r2SCAN+rVV10 gives trigonal GeSb4Te4 (space group P-3m1) a mean Bader atomic volume of germanium of 20.3 Å³, a mean Bader atomic volume of antimony of 29.3 Å³ and a mean Bader atomic volume of tellurium of 35.0 Å³. r2SCAN+U predicts that cubic Rb4CaPu3O12 (space group Im-3m) has a mean Bader atomic volume of rubidium of 22.4 Å³, a mean Bader atomic volume of calcium of 12.3 Å³, a mean Bader atomic volume of plutonium of 13.8 Å³ and a mean Bader atomic volume of oxygen of 14.7 Å³. r2SCAN predicts that orthorhombic BaNb8O14 (space group Pbam) has a mean Bader atomic volume of barium of 21.7 Å³, a mean Bader atomic volume of niobium of 11.2 Å³ and a mean Bader atomic volume of oxygen of 12.6 Å³. r2SCAN predicts that NaFeVSe3 (space group P21/m) has a mean Bader atomic volume of sodium of 9.9 Å³, a mean Bader atomic volume of iron of 12.5 Å³, a mean Bader atomic volume of vanadium of 10.6 Å³ and a mean Bader atomic volume of selenium of 30.9 Å³. r2SCAN predicts that monoclinic Ba2ErBiO6 (space group C2/m) has a mean Bader atomic volume of barium of 23.3 Å³, a mean Bader atomic volume of erbium of 12.1 Å³, a mean Bader atomic volume of bismuth of 12.0 Å³ and a mean Bader atomic volume of oxygen of 14.3 Å³. r2SCAN gives YPd7Ge2 (space group I4/mmm) a mean Bader atomic volume of yttrium of 13.2 Å³, a mean Bader atomic volume of palladium of 18.3 Å³ and a mean Bader atomic volume of germanium of 13.0 Å³. r2SCAN predicts that Cs2Nb3O5F7 (space group C2/c) has a mean Bader atomic volume of cesium of 37.8 Å³, a mean Bader atomic volume of niobium of 9.0 Å³, a mean Bader atomic volume of oxygen of 16.2 Å³ and a mean Bader atomic volume of fluorine of 16.8 Å³. r2SCAN gives monoclinic Ta2Nb2In (space group C2/m) a mean Bader atomic volume of tantalum of 18.4 Å³, a mean Bader atomic volume of niobium of 18.0 Å³ and a mean Bader atomic volume of indium of 21.1 Å³. r2SCAN predicts that orthorhombic La2Pd3Cu2 (space group Cmcm) has a mean Bader atomic volume of lanthanum of 21.5 Å³, a mean Bader atomic volume of palladium of 22.8 Å³ and a mean Bader atomic volume of copper of 15.1 Å³. r2SCAN+U gives monoclinic Ag2CuCoF6 (space group P21/c) a mean Bader atomic volume of silver of 17.9 Å³, a mean Bader atomic volume of copper of 8.5 Å³, a mean Bader atomic volume of cobalt of 8.8 Å³ and a mean Bader atomic volume of fluorine of 11.9 Å³. r2SCAN predicts that hexagonal Y12Mn5C15 (space group P-62m) has a mean Bader atomic volume of yttrium of 14.9 Å³, a mean Bader atomic volume of manganese of 15.2 Å³ and a mean Bader atomic volume of carbon of 15.3 Å³. r2SCAN+rVV10 gives monoclinic Y3AlTe (space group C2/m) a mean Bader atomic volume of yttrium of 21.1 Å³, a mean Bader atomic volume of aluminum of 36.5 Å³ and a mean Bader atomic volume of tellurium of 43.8 Å³.